First-principles data

When a complex of a N dopant on an O site and a Ta dopant on a Hf site (N_O–Ta_Hf) in polar orthorhombic HfO2 in Pca2_1 (net charge +1, oxygen site of coordination number 3, defect symmetry C1) is calculated with PBEsol at r2SCAN's lattice, the d(N–Ta) at the defect is 1.987 Å.